Simulation summary

Calculations on an O atom (bonded to 1 In, 1 Ga and 2 Zn at 1.93 to 2.20 Å) in amorphous InGaZnO4 (cooled at 3 K/ps) (defect-free, quenched sample 2) with LAK on r2SCAN geometries (remark: such values missed their lab check; a learned potential made the glass) yield a NQCC C_Q for ¹⁷O of 1.89 MHz.